Simulation summary

According to r2SCAN with a full core hole, an O atom (neighbours Zn at 1.91 Å (which has 4 O), Zn at 1.94 Å (4 O), Zn at 1.96 Å (4 O), Ga at 2.05 Å (4 O)) in gallium zinc oxide (amorphous, 1 Ga per 2 Zn) (quenched sample no. 7, free of defects, convolved with a 1 eV broadening function, energies calibrated on the observed peak of ZnO) (remark: such values missed their lab check; a learned potential made the glass) has an oxygen K-edge photoabsorption onset (defined by σ reaching 0.25 Mb) of 532.68 eV, an intensity-weighted mean energy of the O K-edge absorption (528–548 eV) of 538.67 eV, an O K-edge XANES peak energy (peak 1 of 2) of 534.9 eV and an E_peak (O K-edge XAS, 2nd of 2 peaks) of 543.1 eV.

According to LDA, polar orthorhombic (Pca21) Hf0.25Zr0.75O2 with Si on 3.12% of the cation sites (stress-free, one quasi-random Zr24Hf7SiO64 cell) (remark: not checked against measurements) has a B_VRH of 218 GPa and a G_VRH of 104 GPa.

At the HSE level, Cr on Zr's site in monoclinic ZrO2 in P21/c (charge -1, spin 3/2, about C1 symmetry, nucleus: O with 1 Cr at 1.93 Å and 2 Zr at 2.02 to 2.14 Å, 1.93 Å from the atom with the most spin) shows a principal component of A(¹⁷O) with the smallest absolute value of 1.52 MHz, a ¹⁷O principal hyperfine coupling constant (middle by magnitude) of 1.65 MHz, a principal component of A(¹⁷O) with the largest absolute value of 6.81 MHz and a core contribution to the ¹⁷O Fermi contact term of 0.18 MHz.

According to B3LYP-D4/C-PCM, the TS of Zn-Te bond scission in Zn(OH)(H2O)2-TeH (ZnTe cluster model) via acid hydrolysis by H3O⁺ in aqueous solution (3 further explicit waters, etchant at 1 mol/L, hydrolysis; at this point: Zn-Te breaks) has a d(Zn–Te) for the bond to the leaving group of 3.631 Å and an imaginary-mode frequency νi (magnitude) of 45 cm^-1.

At the HSE level, substitutional boron on the silicon site paired with substitutional carbon on the silicon site in beta-Si3N4 in P6_3/m, No. 176 (total magnetic moment 2 μB for q = +1 and 1 μB for q = 0, metastable configuration at q = 0) shows a generalised configuration coordinate offset ΔQ between the +1 and 0 charge states of 1.41 amu^½ Å and a maximum ionic displacement between the +1 and 0 charge states of 0.22 Å.

According to r2SCAN+rVV10//rev-vdW-DF2, the reaction MoO2(acac)2* → MoO2(CH3C(O)CC(CH3)O)(acac)* + H* on Mo(110) precovered with 9.1 NH per nm² (1.75 nm² cell, acac: acetylacetonate) (remark: the same calculation in rev-vdW-DF2 missed its lab check on clean surfaces' barriers; the layer has a lower arrangement that the search missed; the layer rearranges into a higher form than its reference, and a lower one may exist; any barrier to entering the layer is left out) has a transition-state energy relative to the gas-phase reactant of -4.68 eV.

According to RPBE on rescaled r2SCAN geometries, interstitial Ar in TaN in P-6m2 (Ar takes a site of N and pushes that atom out, under 1 bar of Ar, if no compound forms) (remark: not checked against measurements; the small cell strains the interstitial, raising its energy; a lower, broken-up form of the interstitial isn't counted) has a common logarithm of the equilibrium Ar-to-host atom ratio in solid solution at 100 °C of -235.5, a common logarithm of the equilibrium Ar-to-host atom ratio in solid solution at 400 °C of -133.6 and a common logarithm of the equilibrium Ar-to-host atom ratio in solid solution at 800 °C of -86.4.

According to HSE06 on r2SCAN geometries, an O atom (bonded to 3 Ga; 2.98 Å from the defect) at an O vacancy (charge 0; the missing O was bonded to 3 Ga; nearest metals Ga at 1.4 Å, Ga at 1.7 Å, Ga at 2.3 Å, Ga at 3.0 Å and Ga at 3.6 Å) in Ga2O3 in the amorphous phase (remark: such values missed their lab check; a learned potential made the glass) has a ¹⁷O quadrupolar coupling constant C_Q of 4.54 MHz.

At the HSE level, substitutional copper on the yttrium site in cubic Y2O3 (charge +1, spin 1/2, on the Y site with 6 O at a mean 2.28 Å, about C1 symmetry, nucleus: O with 4 Y at 2.28 to 2.37 Å, 2.7 Å from the atom with the most spin) shows an a_iso(¹⁷O) of -21.0 MHz, an A_dip(¹⁷O) (A∥ = A_iso + 2A_dip) of -18.4 MHz, an e²qQ/h for ¹⁷O of -1.74 MHz, a ηQ of 0.60, a net spin within the atom's Voronoi cell of 0.106 electrons and a s-projected spin magnetization within the atom's PAW sphere of 0.003 electrons.

At the RPBE//r2SCAN+rVV10 level, the etch step *Ni + *Br → NiBr(g) (the Ni is an adatom, and takes Br from the terrace) on (110) NiAl with 1.1 Br nm⁻² on its terrace (surface unit cell of 0.92 nm²) (remark: not checked against measurements; another form of the site takes a further ligand with no barrier; the open-shell product is less sure) shows a reaction energy to the separated products of 2.23 eV.

At the DD-PBE0 on HSE06 geometries level, substitutional arsenic on the silicon site paired with substitutional gallium on the silicon site in low quartz (SiO2) (charge +1, spin 1/2, about C1 symmetry, nucleus: Si with 4 O at 1.60 to 1.63 Å, 3.85 Å from the atom with the most spin) (remark: HSE06, which gave the structure, may spread the hole too far; the isotropic part lacks core polarization) shows a ²⁹Si isotropic hyperfine coupling constant of 1.29 MHz and an anisotropic ²⁹Si hyperfine constant b (A∥ = a + 2b) of -0.36 MHz.

According to r2SCAN+rVV10 on rescaled rev-vdW-DF2 geometries, inward diffusion of P at the Si-terminated C54-TiSi2(111) surface (axes a < b < c, 1.5 P atoms/nm², from its most stable site on the surface to that up to 2.15 Å deep) (remark: not checked against measurements; the clean surface is partly reconstructed; the saddle leads to a state with a displaced host atom) has an overall classical barrier height (ZPE excluded) of 3.00 eV.

At the LAK on r2SCAN geometries level, an In atom (neighbours O at 2.06, 2.10, 2.16 and 2.16 Å; nearest metal In at 3.18 Å; 2.01 Å from the defect) at an O vacancy (charge +1; the missing O was bonded to 2 In and 1 Ga; nearest metals In at 2.0 Å, Ga at 2.0 Å, In at 2.0 Å, In at 3.5 Å and In at 3.9 Å) in indium gallium oxide (amorphous, 2 In per 1 Ga) (remark: a learned potential made the glass; the structure isn't a minimum in HSE06; it may ionize in a larger cell; this form is never the stable one in HSE06) shows a s-projected atomic spin population (PAW sphere) of 0.056 electrons, an α minus β p-electron population in the atom's PAW sphere of 0.037 electrons and an on-site d spin population (PAW sphere) of 0.006 electrons.

At the harmonic transition-state theory on RPBE//rev-vdW-DF2 level, the surface step RhCl(CO)2* + Al* → Rh(CO)2* + AlCl* on an Rh(211) slab carrying 5.6 preadsorbed Al atoms per nm² (1.07 nm² surface supercell) (remark: a ligand is bound by another atom than usual; an adsorbed state may be short-lived; it may split as it lands; may be too fast, as any rise to the separated fragments isn't counted) shows a log₁₀(k1/s⁻¹), forward step, per site with θ = 1 for each adsorbed reactant, T = 200 °C of 11.0, a log₁₀(k1/s⁻¹), forward step, per site with θ = 1 for each adsorbed reactant, T = 300 °C of 11.4 and a log₁₀(k1/s⁻¹), forward step, per site with θ = 1 for each adsorbed reactant, T = 400 °C of 11.6.

At the rev-vdW-DF2 level, a subsurface B interstitial in CoAl(110) (Al/Co termination) (B: 1.5 at./nm², strongest-binding site 2.15–4.3 Å deep) (remark: a whole plane shifted sideways, so it may depend on the slab's size) shows a vibrational wavenumber of B in the frozen host (lowest of its three modes) of 592 cm^-1, a vibrational wavenumber of B in the frozen host (intermediate mode of three) of 614 cm^-1 and a highest of the three vibrational frequencies of B (host atoms fixed) of 857 cm^-1.

At the PBEsol on r2SCAN geometries level, Li substituted at the Ta position in non-crystalline Ta40W35Si25 (average over sites) (remark: not checked against measurements; a learned potential made the glass; only 2 sites gave a value) shows an E_sub (vs. bulk Li and bulk Ta) of 0.99 eV.